{"formula": "ZrO2 (Pca2₁) doped with Ce at 6.25% of the cation sublattice", "case": "(111) epitaxial film, biaxial strain of -3%, alloy modelled by one Zr30Ce2O64 SQS, spatially uniform switching where the spacer layers turn polar and the polar layers turn into spacers", "xc": "HSE06 on r2SCAN+rVV10 geometries", "computed band gap (at the transition state) [eV]": 4.2}
{"formula": "Ruddlesden-Popper Sr3Ti2O7 with 1 K for Sr and 1 Ta for Ti in 2 formula units", "case": "lowest arrangement found, stress-free, space group Amm2", "xc": "r2SCAN+rVV10", "remark": "not checked against measurements", "computed band gap [eV]": 2.4}
{"formula": "5-layer stack of WSe2 in AbA BaB CbC BaB AbA stacking", "case": "sites labeled bottom to top, uppercase for anions and lowercase for cations", "xc": "rev-vdW-DF2", "remark": "not checked against measurements", "computed band gap [eV]": 1.1}
{"formula": "rutile TiO2 with 2 Ba for Ti and 2 O vacancies in 8 formula units", "case": "lowest arrangement found, stress-free, space group C2", "xc": "HSE06 on r2SCAN+rVV10 geometries", "remark": "not checked against measurements; the rutile cell is probably only metastable; the rutile cell is partly reconstructed; functionals give different space groups; the structure is a saddle, not a minimum", "computed band gap [eV]": 4.7}
{"formula": "layered hexagonal (held flat) Al0.67Sc0.33N with Be on 4.17% of the cation sites and O on 4.17% of the anion sites", "case": "stress-free, one quasi-random Al30Sc16Be2N46O2 cell", "xc": "HSE06 on r2SCAN+rVV10 geometries", "remark": "this method missed its lab check", "computed band gap (counting any defect levels) [eV]": 2.8}
{"formula": "polar orthorhombic (Pca21) ZrO2 with Sc on 6.25% of the cation sites and compensating vacancies on 1.56% of the O sites", "case": "uniform cation-plane-crossing switching path through Pbcm (oxygen crosses), (111) film, ε_biax = 0%, one quasirandom Zr30Sc2O63 cell", "xc": "HSE06 on r2SCAN+rVV10 geometries", "computed band gap (at the transition state) [eV]": 4.8}
{"formula": "layered hexagonal Al0.67Sc0.33N doped with 16.7 cat% Y, held flat", "case": "no applied stress, one SQS realization with cell contents Al24Sc16Y8N48", "xc": "r2SCAN meta-GGA", "remark": "the same calculation in HSE06 missed its lab check", "computed band gap (counting any defect levels) [eV]": 1.4}
{"formula": "wurtzite GaN containing 33.3 at.% neodymium relative to total cations", "case": "no applied stress, one SQS realization with cell contents Ga32Nd16N48", "xc": "HSE06 on r2SCAN+rVV10 geometries", "remark": "this method missed its lab check; 4f levels left out", "computed band gap (counting any defect levels) [eV]": 2.6}
{"formula": "wurtzite Al0.67Sc0.33N with Ti on 2.08% of the cation sites and C on 2.08% of the anion sites", "case": "no applied stress, one SQS realization with cell contents Al31Sc16TiCN47", "xc": "r2SCAN meta-GGA", "remark": "the same calculation in HSE06 missed its lab check", "computed band gap (counting any defect levels) [eV]": 3.2}
{"formula": "polar orthorhombic (Pca21) Hf0.5Zr0.5O2 with Ca on 3.12% of the cation sites and compensating vacancies on 1.56% of the O sites", "case": "stress-free, one quasi-random Zr16Hf15CaO63 cell, lowest unconstrained path found for polarization reversal in 32 formula units", "xc": "HSE06 on r2SCAN+rVV10 geometries", "computed band gap (at the transition state) [eV]": 5.6}
{"formula": "wurtzite ZnO:In with 4.17% cation-site substitution and 2.08% of cation sites vacant for charge compensation", "case": "cell relaxed to zero stress, single Zn45In2O48 SQS, all units switched together via the layered hexagonal phase", "xc": "HSE06 on r2SCAN+rVV10 geometries", "computed band gap (at the transition state) [eV]": 2.5}
{"formula": "polar orthorhombic (Pca21) HfO2 with Ba on 3.12% of the cation sites and compensating vacancies on 1.56% of the O sites", "case": "film orientation (001), -2% biaxial strain, Hf31BaO63 simulation cell, one quasi-random structure", "xc": "HSE06 on r2SCAN+rVV10 geometries", "remark": "not checked against measurements", "computed band gap (counting any defect levels) [eV]": 5.7}
{"formula": "Sr2TiO4 in the Ruddlesden-Popper structure with potassium on strontium sites and tantalum on titanium sites (1 K and 1 Ta in 4 formula units)", "case": "lowest-energy atomic arrangement found, Pmm2 after optimization at zero stress", "xc": "HSE06 on r2SCAN+rVV10 geometries", "remark": "not checked against measurements", "computed band gap [eV]": 3.4}
{"formula": "wurtzite-structure GaN containing 12.5 at.% calcium and 12.5 at.% titanium relative to total cations", "case": "no applied stress, one SQS realization with cell contents Ga36Ca6Ti6N48", "xc": "GGA-PBEsol", "remark": "the same calculation in HSE06 missed its lab check", "computed band gap (counting any defect levels) [eV]": 1.4}
{"formula": "wurtzite Al0.67Sc0.33N with Si on 2.08% of the cation sites and C on 2.08% of the anion sites", "case": "no applied stress, one SQS realization with cell contents Al31Sc16SiCN47", "xc": "r2SCAN meta-GGA", "remark": "the same calculation in HSE06 missed its lab check", "computed band gap (counting any defect levels) [eV]": 2.9}
{"formula": "polar orthorhombic (Pca21) HfO2 with Sr on 3.12% of the cation sites and compensating vacancies on 1.56% of the O sites", "case": "(001) film, -3% biaxial strain, Hf31SrO63 SQS cell, homogeneous polarization switching via the tetragonal phase", "xc": "HSE06 on r2SCAN+rVV10 geometries", "computed band gap (at the transition state) [eV]": 5.7}